Simulation summary

When ScPt2Si in No. 63 (r2SCAN-relaxed structure, a < c < b) is calculated with r2SCAN + Boltzmann transport with a constant relaxation time (remark: this method missed its lab check on Hall coefficients for a constant mean free path; a component's sign depends on the scattering that is assumed; so anisotropic that a polycrystal's value can lie far from the mean), the weak-field ordinary Hall coefficient at 295 K with the magnetic field along the a axis is -2.93 ×10⁻¹⁰ m³/C, the ordinary R_H at 295 K (H ∥ b, low-field limit, negative if electron-like) is 2.27 ×10⁻¹⁰ m³/C, the 295 K low-field ordinary Hall coefficient (B along c, electrons negative, holes positive) is 2.40 ×10⁻¹⁰ m³/C and the ordinary R_H at 295 K (low-field limit, directional average, negative if electron-like) is 0.579 ×10⁻¹⁰ m³/C.

We ran RPBE on the Σ5 (210)[001] symmetric tilt grain boundary in rock-salt HfN (remark: not checked against measurements) and found that its work of separation, W_sep is 2.14 J m⁻².

When the aqueous cleavage of the Ga-O bond of Ga(OH)2(H2O)-OZn(OH)(H2O)2 (a cluster model of an oxide of In, Ga, Zn or Sn, such as IGZO or ITO) by HF2⁻ (3 additional explicit water molecules, 1 M etchant, pathway in which the metal first binds the incoming group) is calculated with r2SCAN-D4/SMD//B3LYP-D4 (remark: this method missed its lab check; includes the metal's uptake of water; the metal may hold too few waters; forms with a further bridge, which can be much lower, were left out), the free energy of the pre-reaction complex with respect to the isolated reactants at 25 °C is -31.1 kJ mol⁻¹, the ΔG‡(TS1) vs. separated reactants (Ga–F formation, 25 °C) is -15.5 kJ mol⁻¹, the G(intermediate) − G(separated reactants) at 25 °C (bond intact, new non-aqua ligand on the metal) is -25.9 kJ mol⁻¹, the ΔG(isolated reactants → transition state 2) for cleavage of the Ga–O bond at 25 °C is -6.0 kJ mol⁻¹ and the free energy of the product complex with respect to the isolated reactants at 25 °C is -20.3 kJ mol⁻¹.

When gaseous SeF2⁻ (doublet, anion of: selenium difluoride) is calculated with ωB97X-D3(BJ), the harmonic frequency ω_1 (of 4 modes, lowest first) is 68 cm⁻¹, the harmonic frequency ω_2 (of 4 modes, lowest first) is 71 cm⁻¹, the harmonic frequency ω_3 (of 4 modes, lowest first) is 393 cm⁻¹ and the harmonic frequency ω_4 (of 4 modes, lowest first) is 448 cm⁻¹.

When substitutional P on the Hf site (PHf) in baddeleyite-type HfO2 (defect charge of -1) is calculated with r²SCAN (remark: such values missed their lab check), the defect-induced change in the 1s binding energy of one oxygen atom 1.6 Å from the center of the defect (initial-state model, relative to the perfect crystal) is 0.70 eV, the O 1s binding-energy shift from the defect-free crystal in the initial-state approximation (average of 2 atoms 1.7 Å from the defect center) is 0.76 eV, the defect-induced change in the 1s binding energy of one oxygen atom 2.7 Å from the center of the defect (initial-state model, relative to the perfect crystal) is -0.80 eV, the initial-state ΔE_B(O 1s), defective minus perfect crystal, for a single atom 2.8 Å from the defect centre (lower signed value of 2 site types there) is -0.92 eV, the initial-state ΔE_B(O 1s) w.r.t. perfect crystal (avg. of 2 atoms at r = 2.8 Å from defect center, higher-valued of 2 site types at this r) is -0.78 eV and the defect-induced change in the 1s binding energy of one oxygen atom 3.3 Å from the center of the defect (initial-state model, relative to the perfect crystal) is -0.07 eV.

We ran HSE06 on Ni at an interstitial site (Ni_i) in 4H-SiC (4H polytype, charge +2, spin 1, about C3v symmetry, nucleus: Si with 4 C at 1.85 to 1.94 Å and 1 Ni at 2.56 Å, 2.56 Å from the atom with the most spin, mean of 3 alike) (remark: the isotropic part lacks core polarization) and found that its isotropic HFCC of ²⁹Si is -3.71 MHz and its ²⁹Si dipolar hyperfine coupling T (A∥ = a_iso + 2T) is -0.96 MHz.

We ran rev-vdW-DF2 on adsorbed CHCHC on Ni(111) and found that its q_Bader(ads) is -0.71 e, its adsorption-induced work function change at a coverage of one adsorbate per 0.85 nm² is -0.47 eV and its top harmonic vibrational frequency of the adsorbed species is 3004 cm⁻¹.

We ran B2GP-PLYP-D3(BJ)//ωB97X-D3(BJ) on the vapor-phase elimination of atomic F from NiFCl to give NiCl (remark: not checked against measurements; spin-contaminated; an electronic state is unsure) and found that its bond dissociation energy at 0 K is 5.23 eV.